Calculated properties

We ran rev-vdW-DF2 on CH3CH(CH3)CH3 adsorbed on Al-terminated NiAl(100) and found that its zero-point energy change on adsorption is -0.02 eV, its net Bader charge on the adsorbate is -0.10 e, its work function change on adsorption (one adsorbate per 1.0 nm²) is -0.34 eV and its highest harmonic wavenumber of the adsorbate is 2992 cm-1.

When the dissociation of adsorbed Ir(CH$_2$CHCH$_2$)(CO)$_3$ into adsorbed Ir(CH$_2$CHCH)(CO)$_3$ and H on Ir(100) is calculated with RPBE//rev-vdW-DF2 (remark: this method puts whole depositions too far uphill), the reaction energy (each species adsorbed separately) is -0.38 eV.

We ran HSE06 on Sb$_\text{Y}$ in bixbyite yttrium(III) oxide (charge +1, spin 1/2, on the Y site with 6 O at a mean 2.28 Å, about C3 symmetry, nucleus: Y with 6 O at 2.24 to 2.32 Å, 4.02 Å from the atom with the most spin, mean of 3 alike) (remark: this charge is never the stable one) and found that its net spin on the atom (in its Voronoi cell) is 0.004 electrons, its net s spin on the atom (in its PAW sphere) is 0.001 electrons, its net p spin on the atom (in its PAW sphere) is 0.002 electrons and its net d spin on the atom (in its PAW sphere) is 0.002 electrons.

We ran binary-encounter-Bethe (BEB) theory on G0W0 levels//ωB97X-D3(BJ) on gaseous Cr(CO)4 (name: tetracarbonylchromium) (remark: not checked against measurements) and found that its total electron-impact ionization cross section at 8 eV is 0.0325 Å², its total electron-impact ionization cross section at 10 eV is 0.642 Å², its total electron-impact ionization cross section at 12 eV is 1.23 Å², its total electron-impact ionization cross section at 15 eV is 2.08 Å², its total electron-impact ionization cross section at 20 eV is 5.02 Å² and its total electron-impact ionization cross section at 30 eV is 10.0 Å².

We ran r2SCAN on HSE06 geometries on Be$_\text{Si}$–F$_\text{C}$ in 4H-carborundum (4H polytype, charge 0, spin 1/2, on the hexagonal site of Si and the quasi-cubic site of C, about C1 symmetry, nucleus: C with 4 Si at 1.88 to 1.89 Å, 4.6 Å from the atom with the most spin) (remark: this charge is never the stable one; in a test radical the isotropic part was over 25% off the all-electron value) and found that its isotropic ¹³C hyperfine coupling a is 18.7 MHz and its axial ¹³C hyperfine coupling b (A∥ = a + 2b) is 1.37 MHz.

When the gas-phase reaction Ga(CH$_3$)I$_2$ + HI → GaI$_3$ + CH$_4$ is calculated with transition-state theory with Eckart tunneling on r2SCAN-D4//ωB97X-D3(BJ) (remark: the same calculation in ωB97M-V missed its lab check on rates), the log10 of the rate constant in cm³ molecule⁻¹ s⁻¹ (100 °C, high-pressure limit) is -18.8, the log10 of the rate constant in cm³ molecule⁻¹ s⁻¹ (200 °C, high-pressure limit) is -17.8, the log10 of the rate constant in cm³ molecule⁻¹ s⁻¹ (300 °C, high-pressure limit) is -17.1 and the log10 of the rate constant in cm³ molecule⁻¹ s⁻¹ (400 °C, high-pressure limit) is -16.6.

When the band of the symmetric Mo-O stretch of O bonded to Mo (one mode per cell) at the reacting site after the step O-H* + MoO2Cl2 → O-MoO2Cl* + HCl on AlN(10$\bar{1}$0) surface with each top-layer Al capped by one OH and each top-layer N by one H (cell area 0.9 nm²) is calculated with PBEsol (remark: the product may have lower forms), the mean length of the stretching bonds is 1.695 Å.

We ran HSE06+rVV10 on r2SCAN+rVV10 geometries on one Zr atom on suspended single-layer 1H-WS$_2$ with one O substituting for S on the upper side (remark: not checked against measurements; assumes that the spin changes freely) and found that its barrier to pass through the sheet from where it lands (from above) is 3.55 eV and its barrier to pass through the sheet from where it lands (from below) is 2.21 eV.

We ran RPBE on r2SCAN geometries on Pd$_\text{i}$ diffusion in zirconium boride in P6/mmm (remark: not checked against measurements; may not be converged with the cell's size) and found that its solution energy at the highest saddle (against bulk Pd) is 10.73 eV.

When interstitial O near the a-HfO$_2$/a-In$_3$GaZn$_2$O$_8$ interface (host: amorphous In$_3$GaZn$_2$O$_8$, depth from interface 2: 4.3 Å, coordination at charge +2: 2 In + 2 Zn, at charge -2: 3 In + 1 Zn) is calculated with r2SCAN (remark: one site in one model; the defect moves or rebonds away from this site; its depth differs with its charge; the same calculation in HSE06 missed its lab check), the effective correlation energy U (charge +1) is 0.39 eV.

When Sr$_\text{Hf}$ in monoclinic hafnium dioxide (charge -1, spin 1/2, about C1 symmetry, nucleus: Hf with 7 O at 2.04 to 2.21 Å, 3.09 Å from the atom with the most spin) is calculated with DD-PBE0 on HSE06 geometries (remark: this charge is never the stable one; the isotropic part lacks core polarization), the isotropic ¹⁷⁷Hf hyperfine coupling a is -6.57 MHz and the axial ¹⁷⁷Hf hyperfine coupling b (A∥ = a + 2b) is -0.28 MHz.

When F⁻-induced Ge-Si bond rupture with NH$_4$⁺ present in the GeH(SiH$_3$)$_2$-SiH$_3$ cluster model of SiGe in aqueous media (direct mechanism with no adduct intermediate, 3 additional explicit waters, preformed etchant complex at 1 mol/L) is calculated with ωB97M-V/SMD//B3LYP-D4 (remark: this method missed its lab check; ωB97M-V's barriers for Ge and SiGe are far above those from measured etch rates), the gas-phase electronic part of the Gibbs energy barrier at 25 °C is 149.3 kJ/mol, the continuum solvation part of the Gibbs energy barrier at 25 °C is -28.3 kJ/mol, the zero-point part of the Gibbs energy barrier at 25 °C is 1.1 kJ/mol, the thermal enthalpy part of the Gibbs energy barrier at 25 °C is 1.6 kJ/mol and the entropic (-TΔS) part of the Gibbs energy barrier at 25 °C is 51.0 kJ/mol.